Simulation summary

intermetallic MgPt₃In₂ [P2/m, No. 10] was studied in DFT (r2SCAN), where its formation energy equals -0.65 eV per atom.
potassium calcium magnesium bromide (K₂CaMgBr₆) [P2₁/c, No. 14] was studied in r²SCAN+rVV10, where its formation energy equals -2.00 eV per atom.
Ta3Cr3C [Fd-3m] was studied in DFT (r2SCAN), where its formation energy equals -0.21 eV per atom.
Within DFT (r2SCAN), NbCuGeSi [P4/nmm, No. 129] is found to have a formation energy of -0.35 eV per atom.
thallium silver neptunium bromide (TlAgNpBr₆) [P3̄1c, No. 163] was studied in r²SCAN+rVV10, where its formation energy equals -1.21 eV per atom.
radium cerium telluride (RaCe₂Te₃) [P3̄m1, No. 164] was studied in r²SCAN+rVV10, where its formation energy equals -1.75 eV per atom.
Within DFT (r2SCAN), Na2SbB3O8 [P21/c] is found to have a formation energy of -2.29 eV per atom.
BaPd12Ge6 [R-3m] was studied in DFT (r2SCAN), where its formation energy equals -0.53 eV per atom.
Within DFT (r2SCAN), LaGa2Sb [P4/mmm] is found to have a formation energy of -0.60 eV per atom.
Within r²SCAN+U, magnesium zinc vanadium oxide (Mg₁₄ZnVO₁₆) [Pmmm, No. 47] is found to have a formation energy of -2.90 eV per atom.
Within DFT (r2SCAN), NaAsF₆ [Fm3̄m, No. 225] is found to have a formation energy of -2.57 eV per atom.
Within DFT (r2SCAN), intermetallic Mg₁₁Pd₄Pt₉ [Cmmm, No. 65] is found to have a formation energy of -0.78 eV per atom.
Within DFT (r2SCAN), strontium protactinium plutonium nitride (Sr₃PaPu₂N₆) [C2/m, No. 12] is found to have a formation energy of -1.44 eV per atom.
intermetallic TiCoRhGa [F4̄3m, No. 216] was studied in DFT (r2SCAN), where its formation energy equals -0.72 eV per atom.
ScNiRhCu [Pmmm] was studied in DFT (r2SCAN), where its formation energy equals -0.48 eV per atom.
intermetallic NiAu₆ [C2/m, No. 12] was studied in DFT (r2SCAN), where its formation energy equals 0.08 eV per atom.